First-principles data

Formula; Symmetry; Case; Theory; Remark; Result
tetragonal Au4 Cd3 Mn1; I4/mmm, tetragonal; lattice fixed to that of MnAu4Zn3; WC; -; calculated E_gap 0.0 eV
monoclinic Au6 Mn1 Ta1; C2/m, monoclinic; -; GGA-PBEsol; -; net spin moment 0.5 μ_B/atom
orthorhombic Ag1 O6 Pd1 Pt2; Cmmm, orthorhombic; +2.4% (001) biaxial strain; r²SCAN; -; cell volume per atom 12 Å^3/atom
trigonal Al10 Ti1 W1; P312, trigonal; +1% (0001) biaxial strain; EAM (force field); -; cell volume per atom 17 Å^3/atom
hexagonal As1 In1 Sr1; P-6m2, hexagonal; -; TM; -; "D(E) averaged from about 0.2 eV below to about 0.2 eV above E_F 0.397 states/eV per atom; ⟨v_F⟩ 5.674 10⁵ m/s"
tetragonal Co1 Fe4 Ga5; P4/mmm, tetragonal; +2% (001) biaxial strain; SevenNet-l3i5 (machine-learned potential); -; "strain energy 2.552 meV/atom; average of the two in-plane principal stresses (tension taken as positive) 1.603 GPa"
orthorhombic As2 Cr1; Pnnm, orthorhombic; FM configuration; GGA-PBEsol; -; largest local magnetic moment (spin contribution) 1.937 μB
hexagonal Al1 Fe3 U2; P63/mmc, hexagonal; -; OFR2; doubtful; net spin moment 0.3 μ_B/atom